Relaxed structures from a DFT study of Al(Me-amd)(CH3) adsorbed on Al-terminated Ni2Al3(10-11)

They can include metastable forms and reference structures, such as a clean host or a free molecule. Learned potentials proposed many of the starting structures, and made any amorphous part.

A slab (Al61C5H12N2Ni30), relaxed in rev-vdW-DF2 with the first 50 atoms held:
110
Lattice="11.7163 0 0 -5.5533 10.3166 0 0 0 27.5" pbc="T T F"
Al 5.361 1.13 6
Al 1.908 3.193 6
Al -1.546 5.256 6
Al 6.716 7.32 6
Al 3.262 9.383 6
Al 2.685 0.572 6.108
Al 8.154 1.882 6.054
Al -0.769 2.635 6.108
Al 4.7 3.946 6.054
Al 7.493 4.698 6.108
Al 1.246 6.009 6.054
Al 4.039 6.762 6.108
Al -2.208 8.072 6.054
Al 0.585 8.825 6.108
Al 6.055 10.136 6.054
Ni 9.837 0.777 7.418
Ni 6.383 2.841 7.418
Ni 2.929 4.904 7.418
Ni -0.524 6.967 7.418
Ni -3.978 9.031 7.418
Ni 7.162 0.221 7.528
Ni 3.708 2.284 7.528
Ni 0.254 4.348 7.528
Ni -3.2 6.411 7.528
Ni 5.063 8.474 7.528
Al 2.598 0.427 8.839
Al -0.856 2.49 8.839
Al 7.407 4.553 8.839
Al 3.953 6.617 8.839
Al 0.499 8.68 8.839
Al 5.391 1.179 8.892
Al 8.184 1.932 8.946
Al 1.937 3.243 8.892
Al 4.73 3.995 8.946
Al -1.517 5.306 8.892
Al 1.276 6.059 8.946
Al 6.746 7.369 8.892
Al -2.178 8.122 8.946
Al 3.292 9.433 8.892
Al 6.085 10.185 8.946
Ni 7.074 0.074 10.257
Ni 3.62 2.138 10.257
Ni 0.166 4.201 10.257
Ni -3.287 6.264 10.257
Ni 4.975 8.328 10.257
Ni 0.945 1.582 10.366
Ni 9.207 3.645 10.366
Ni 5.753 5.708 10.366
Ni 2.299 7.771 10.366
Ni -1.155 9.835 10.366
Al 8.098 1.804 11.64
Al 4.643 3.884 11.641
Al -2.235 7.993 11.641
Al 6.012 10.049 11.64
Al 2.622 0.424 11.706
Al -0.834 2.527 11.711
Al 1.974 3.275 11.748
Al 7.393 4.573 11.706
Al -1.506 5.354 11.748
Al 1.185 5.907 11.677
Al 3.323 9.485 11.746
Al 5.398 1.237 11.77
Al 3.989 6.661 11.761
Al 6.793 7.403 11.77
Al 0.52 8.733 11.761
Ni 2.194 7.595 13.123
Ni 9.902 0.885 13.206
Ni 0.854 1.4 13.168
Ni 9.09 3.479 13.168
Ni 2.953 4.973 13.235
Ni -0.475 7.021 13.235
Ni 6.437 2.93 13.266
Ni 5.585 5.516 13.299
Ni -3.925 9.12 13.266
Ni -1.244 9.596 13.299
Al 2.78 0.702 14.431
Al 8.054 1.672 14.443
Al 1.825 3.212 14.428
Al 4.472 3.561 14.377
Al 7.562 4.843 14.431
Al -1.49 5.193 14.428
Al -2.438 7.689 14.377
Al 3.284 9.419 14.403
Al 5.917 9.948 14.443
Al 5.488 1.012 14.456
Al -0.76 2.65 14.49
Al 6.552 7.375 14.456
Al 1.134 5.821 14.585
Al 3.867 6.717 14.672
Al 0.628 8.653 14.671
C 1.56 6.536 16.457
N 3.099 6.747 16.512
N 1.018 7.991 16.511
Al 2.838 8.673 16.807
H 3.814 4.864 17.259
H -0.979 7.728 17.26
H 4.921 6.249 17.427
H -0.285 9.36 17.425
H 1.47 4.67 17.534
H -0.041 5.572 17.532
C 3.863 5.946 17.485
C -0.05 8.285 17.484
C 1.051 5.684 17.606
H 3.527 6.098 18.522
H 0.244 8.063 18.522
H 1.287 6.081 18.61
C 3.256 9.373 18.601
H 8.378 0.059 18.75
H 4.344 9.465 18.751
H 2.866 8.722 19.401

A slab (Al61C5H12N2Ni30), relaxed in rev-vdW-DF2 with the first 50 atoms held:
110
Lattice="11.7163 0 0 -5.5533 10.3166 0 0 0 27.5" pbc="T T F"
Al 5.361 1.13 6
Al 1.908 3.193 6
Al -1.546 5.256 6
Al 6.716 7.32 6
Al 3.262 9.383 6
Al 2.685 0.572 6.108
Al 8.154 1.882 6.054
Al -0.769 2.635 6.108
Al 4.7 3.946 6.054
Al 7.493 4.698 6.108
Al 1.246 6.009 6.054
Al 4.039 6.762 6.108
Al -2.208 8.072 6.054
Al 0.585 8.825 6.108
Al 6.055 10.136 6.054
Ni 9.837 0.777 7.418
Ni 6.383 2.841 7.418
Ni 2.929 4.904 7.418
Ni -0.524 6.967 7.418
Ni -3.978 9.031 7.418
Ni 7.162 0.221 7.528
Ni 3.708 2.284 7.528
Ni 0.254 4.348 7.528
Ni -3.2 6.411 7.528
Ni 5.063 8.474 7.528
Al 2.598 0.427 8.839
Al -0.856 2.49 8.839
Al 7.407 4.553 8.839
Al 3.953 6.617 8.839
Al 0.499 8.68 8.839
Al 5.391 1.179 8.892
Al 8.184 1.932 8.946
Al 1.937 3.243 8.892
Al 4.73 3.995 8.946
Al -1.517 5.306 8.892
Al 1.276 6.059 8.946
Al 6.746 7.369 8.892
Al -2.178 8.122 8.946
Al 3.292 9.433 8.892
Al 6.085 10.185 8.946
Ni 7.074 0.074 10.257
Ni 3.62 2.138 10.257
Ni 0.166 4.201 10.257
Ni -3.287 6.264 10.257
Ni 4.975 8.328 10.257
Ni 0.945 1.582 10.366
Ni 9.207 3.645 10.366
Ni 5.753 5.708 10.366
Ni 2.299 7.771 10.366
Ni -1.155 9.835 10.366
Al 4.656 3.859 11.641
Al 1.179 5.941 11.623
Al 6.025 10.052 11.633
Al 2.615 0.466 11.738
Al 8.094 1.805 11.653
Al -0.846 2.512 11.704
Al 7.429 4.59 11.748
Al 3.974 6.637 11.692
Al 6.761 7.418 11.748
Al -2.268 7.971 11.685
Al 3.34 9.482 11.745
Al 5.409 1.212 11.807
Al 1.951 3.303 11.755
Al -1.487 5.337 11.759
Al 0.53 8.723 11.75
Ni 2.224 7.577 13.148
Ni -1.242 9.684 13.141
Ni 9.911 0.874 13.247
Ni 0.817 1.407 13.204
Ni 9.085 3.466 13.21
Ni 2.969 5.022 13.223
Ni 5.647 5.514 13.193
Ni -0.531 7.052 13.236
Ni -3.9 9.077 13.243
Ni 6.411 2.893 13.298
Al 7.992 1.583 14.42
Al -0.72 2.783 14.446
Al 1.917 3.185 14.438
Al 4.493 3.653 14.384
Al -1.721 5.372 14.438
Al 1.03 5.724 14.373
Al 4.129 6.856 14.435
Al 6.873 7.221 14.414
Al 3.259 9.377 14.432
Al 5.9 9.798 14.371
Al 2.627 0.567 14.54
Al 0.663 8.709 14.544
Al 5.338 1.034 14.633
Al 7.449 4.639 14.556
Al -2.193 8.126 14.731
C 3.256 0.142 16.448
N 4.702 0.695 16.513
N -2.076 8.929 16.552
Al -0.149 9.215 16.892
H 4.418 2.695 17.237
H 2.253 1.776 17.433
H 6.051 2.012 17.434
H -3.94 8.226 17.366
H 1.35 0.26 17.453
C 2.36 0.687 17.547
C 4.976 1.771 17.479
H -2.547 7.141 17.549
C -2.855 8.198 17.572
H 4.741 1.484 18.516
H 2.717 0.485 18.572
H -2.68 8.579 18.59
C 0.449 8.893 18.745
H 1.448 9.322 18.921
H 0.523 7.814 18.96
H -0.236 9.331 19.49

A slab (Al61C5H12N2Ni30), relaxed in rev-vdW-DF2 with the first 50 atoms held:
110
Lattice="11.7163 0 0 -5.5533 10.3166 0 0 0 27.5" pbc="T T F"
Al 5.361 1.13 6
Al 1.908 3.193 6
Al -1.546 5.256 6
Al 6.716 7.32 6
Al 3.262 9.383 6
Al 2.685 0.572 6.108
Al 8.154 1.882 6.054
Al -0.769 2.635 6.108
Al 4.7 3.946 6.054
Al 7.493 4.698 6.108
Al 1.246 6.009 6.054
Al 4.039 6.762 6.108
Al -2.208 8.072 6.054
Al 0.585 8.825 6.108
Al 6.055 10.136 6.054
Ni 9.837 0.777 7.418
Ni 6.383 2.841 7.418
Ni 2.929 4.904 7.418
Ni -0.524 6.967 7.418
Ni -3.978 9.031 7.418
Ni 7.162 0.221 7.528
Ni 3.708 2.284 7.528
Ni 0.254 4.348 7.528
Ni -3.2 6.411 7.528
Ni 5.063 8.474 7.528
Al 2.598 0.427 8.839
Al -0.856 2.49 8.839
Al 7.407 4.553 8.839
Al 3.953 6.617 8.839
Al 0.499 8.68 8.839
Al 5.391 1.179 8.892
Al 8.184 1.932 8.946
Al 1.937 3.243 8.892
Al 4.73 3.995 8.946
Al -1.517 5.306 8.892
Al 1.276 6.059 8.946
Al 6.746 7.369 8.892
Al -2.178 8.122 8.946
Al 3.292 9.433 8.892
Al 6.085 10.185 8.946
Ni 7.074 0.074 10.257
Ni 3.62 2.138 10.257
Ni 0.166 4.201 10.257
Ni -3.287 6.264 10.257
Ni 4.975 8.328 10.257
Ni 0.945 1.582 10.366
Ni 9.207 3.645 10.366
Ni 5.753 5.708 10.366
Ni 2.299 7.771 10.366
Ni -1.155 9.835 10.366
Al 8.11 1.806 11.638
Al 6.016 10.05 11.622
Al 2.614 0.488 11.74
Al 5.436 1.247 11.726
Al -0.842 2.492 11.688
Al 4.627 3.848 11.722
Al 7.426 4.587 11.715
Al 1.198 5.936 11.66
Al 3.941 6.632 11.718
Al 6.756 7.414 11.742
Al -2.261 7.971 11.677
Al 1.939 3.29 11.79
Al -1.477 5.348 11.767
Al 0.548 8.713 11.761
Al 3.339 9.467 11.762
Ni -1.232 9.717 13.035
Ni 9.898 0.873 13.241
Ni 0.832 1.352 13.213
Ni 6.425 2.953 13.237
Ni 9.13 3.487 13.175
Ni 5.658 5.553 13.173
Ni -3.934 9.091 13.196
Ni 3.007 4.961 13.295
Ni -0.492 7.058 13.29
Ni 2.146 7.568 13.299
Al 5.381 1.163 14.426
Al 8.025 1.687 14.388
Al -0.647 2.782 14.404
Al 1.05 5.616 14.412
Al 6.821 7.258 14.417
Al 3.108 9.441 14.444
Al 5.834 9.763 14.354
Al 2.073 3.011 14.47
Al 7.509 4.693 14.509
Al -1.642 5.327 14.464
Al 4.119 6.894 14.452
Al 2.716 0.377 14.622
Al -2.276 8.027 14.594
Al 0.442 8.84 14.643
Al 4.712 3.915 14.722
N -2.114 9.357 16.06
N 5.164 0.764 16.402
C -0.653 9.568 16.363
Al 3.808 2.218 16.51
H -4.042 9.22 16.906
H 7.203 0.529 17.019
H 6.562 2.195 17.082
C -2.994 9.249 17.248
C 6.31 1.135 17.257
H -0.531 7.788 17.562
C -0.247 8.85 17.646
H -2.809 8.329 17.823
H 0.841 8.876 17.791
H -2.88 10.114 17.92
H 6.078 1.013 18.328
C 3.075 2.592 18.313
H 2.73 3.637 18.363
H 2.22 1.951 18.575
H -0.722 9.256 18.558
H 3.849 2.46 19.087

A slab (Al61C5H12N2Ni30), relaxed in rev-vdW-DF2 with the first 50 atoms held:
110
Lattice="11.7163 0 0 -5.5533 10.3166 0 0 0 27.5" pbc="T T F"
Al 5.361 1.13 6
Al 1.908 3.193 6
Al -1.546 5.256 6
Al 6.716 7.32 6
Al 3.262 9.383 6
Al 2.685 0.572 6.108
Al 8.154 1.882 6.054
Al -0.769 2.635 6.108
Al 4.7 3.946 6.054
Al 7.493 4.698 6.108
Al 1.246 6.009 6.054
Al 4.039 6.762 6.108
Al -2.208 8.072 6.054
Al 0.585 8.825 6.108
Al 6.055 10.136 6.054
Ni 9.837 0.777 7.418
Ni 6.383 2.841 7.418
Ni 2.929 4.904 7.418
Ni -0.524 6.967 7.418
Ni -3.978 9.031 7.418
Ni 7.162 0.221 7.528
Ni 3.708 2.284 7.528
Ni 0.254 4.348 7.528
Ni -3.2 6.411 7.528
Ni 5.063 8.474 7.528
Al 2.598 0.427 8.839
Al -0.856 2.49 8.839
Al 7.407 4.553 8.839
Al 3.953 6.617 8.839
Al 0.499 8.68 8.839
Al 5.391 1.179 8.892
Al 8.184 1.932 8.946
Al 1.937 3.243 8.892
Al 4.73 3.995 8.946
Al -1.517 5.306 8.892
Al 1.276 6.059 8.946
Al 6.746 7.369 8.892
Al -2.178 8.122 8.946
Al 3.292 9.433 8.892
Al 6.085 10.185 8.946
Ni 7.074 0.074 10.257
Ni 3.62 2.138 10.257
Ni 0.166 4.201 10.257
Ni -3.287 6.264 10.257
Ni 4.975 8.328 10.257
Ni 0.945 1.582 10.366
Ni 9.207 3.645 10.366
Ni 5.753 5.708 10.366
Ni 2.299 7.771 10.366
Ni -1.155 9.835 10.366
Al 4.657 3.857 11.632
Al 1.193 5.932 11.635
Al -2.255 7.977 11.632
Al 5.986 10.052 11.643
Al 2.618 0.446 11.705
Al 8.104 1.791 11.678
Al -0.858 2.5 11.707
Al 7.428 4.571 11.712
Al 3.963 6.647 11.707
Al 0.518 8.712 11.735
Al 5.419 1.232 11.751
Al 1.96 3.284 11.751
Al -1.493 5.336 11.782
Al 6.767 7.411 11.756
Al 3.312 9.475 11.793
Ni 0.86 1.413 13.135
Ni 5.652 5.548 13.136
Ni 9.092 3.451 13.24
Ni 2.982 4.962 13.22
Ni 2.177 7.594 13.211
Ni -3.95 9.099 13.234
Ni -1.278 9.616 13.169
Ni 9.867 0.869 13.283
Ni 6.457 2.933 13.251
Ni -0.475 7.044 13.283
Al 5.224 1.175 14.399
Al 1.991 3.116 14.442
Al 4.604 3.765 14.428
Al 1.09 5.687 14.391
Al -2.404 7.787 14.403
Al 5.953 9.976 14.434
Al 2.678 0.546 14.481
Al -0.686 2.694 14.45
Al 7.503 4.781 14.478
Al -1.564 5.232 14.487
Al 4.034 6.73 14.465
Al 6.616 7.346 14.457
Al 3.381 9.292 14.531
Al 7.998 1.639 14.59
Al 0.6 8.871 14.555
N 1.152 9.177 16.443
C 2.602 9.736 16.388
N 7.934 0.957 16.462
Al 6.025 0.661 16.767
H 1.453 7.15 17.089
H 9.828 1.677 17.181
H -0.185 7.809 17.31
C 8.75 1.72 17.425
H 8.443 2.777 17.375
C 0.886 8.06 17.365
H 3.574 8.138 17.468
C 3.455 9.229 17.538
H 4.468 9.654 17.469
H 1.121 8.307 18.412
H 8.614 1.38 18.464
H 3.051 9.469 18.538
C 5.326 1.085 18.559
H 4.328 0.643 18.71
H 5.217 2.173 18.699
H 5.984 0.711 19.361
